| Crystal | Space group | System | Theory | Remark | Formation energy E_f [eV] |
|---|---|---|---|---|---|
| Y3SeS2 | #164 | neutral yttrium-site vacancy (next to 6 S), 24-atom supercell, referenced to the pure elements | LDA | doubtful: it includes the strain energy of another functional's geometry | 2.06 |